TaNbCo3Cu (space group Amm2) by r2SCAN+SOC → electronic DOS in a window of about ±0.4 eV centered on the Fermi energy 1.271 states/eV per atom
Zr6RhAs2 (space group P31m), neutral zirconium vacancy (V(Zr)) (13-fold site), simulation box of 27 atoms by DFT-r2SCAN → electronic DOS in a window of about ±0.4 eV centered on the Fermi energy 0.816 states/eV per atom